First-principles data

DFT (r2SCAN) run on an O vacancy with added 2 H near the interface of amorphous SiO2 on amorphous InGaZnO4, 2.2 Å into the amorphous InGaZnO4 from interface 2 (remark: one site in one model; the defect moves or rebonds away from this site; an unsure charge correction; a lower structure may be missing; the passivant doesn't stay bonded at the defect; includes a wider rearrangement of the stack; not checked against measurements) finished: energy required to remove 2 H as free atoms, with the charge staying at +2 = 5.42 eV
hybrid DFT (HSE06) run on ordinary As-As bond with 2 additional hydrogen atoms close to the interface between an Al₂O₃ overlayer and As-terminated In₀.₅Ga₀.₅As(001), In₀.₅Ga₀.₅As side of interface 2 with Al₂O₃ (lower In₀.₅Ga₀.₅As(001) face, As-terminated), distance 1.2 Å (remark: one site in one model; a lower state of another sort isn't counted; not checked against measurements) finished: energy required to remove 2 H as free atoms, with the charge staying at 0 = 5.01 eV, E_b relative to 2 isolated H atoms (E_b > 0 if bound), E_F at the valence band maximum of In₀.₅Ga₀.₅As = 5.01 eV, E_b relative to 2 isolated H atoms (E_b > 0 if bound), E_F at midgap of In₀.₅Ga₀.₅As = 5.01 eV, binding energy vs. 2 free H atoms (bound if > 0), Fermi energy at the conduction-band minimum of In₀.₅Ga₀.₅As = 5.01 eV
DFT (r2SCAN) run on a Si vacancy with added 2 H near the interface of SiO2 on the polar faces of 4H-SiC, 0.7 Å into the 4H-SiC from interface 1, the Si face, (0001), of 4H-SiC against SiO2 (remark: one site in one model; the defect moves or rebonds away from this site; includes a wider rearrangement of the stack; a broken-symmetry spin state; not checked against measurements) finished: energy required to remove 2 H as free atoms, with the charge staying at 0 = 7.51 eV, binding energy (positive if bound) relative to 2 free H atoms (Fermi level at the VBM of 4H-SiC) = 5.04 eV
hybrid DFT (HSE06) run on complex of one oxygen vacancy and 2 hydrogen atoms near the interface of SiO₂ on the polar surfaces of GaN, SiO₂/GaN interface #1 (Ga-polar, (0001)), 2.5 Å on the amorphous SiO₂ side (remark: one site in one model; the defect moves or rebonds away from this site; not checked against measurements) finished: energy required to remove 2 H as free atoms, with the charge staying at +2 = 5.71 eV, E_b relative to 2 isolated H atoms (E_b > 0 if bound), E_F at midgap of GaN = 5.71 eV
DFT (r2SCAN) run on an O vacancy with added 2 H near the interface of amorphous ZrO2 on amorphous Al2O3, 0.1 Å into the amorphous Al2O3 from interface 1 (remark: one site in one model; includes a wider rearrangement of the stack; a lower structure may be missing; not checked against measurements) finished: energy required to remove 2 H as free atoms, with the charge staying at +2 = 4.61 eV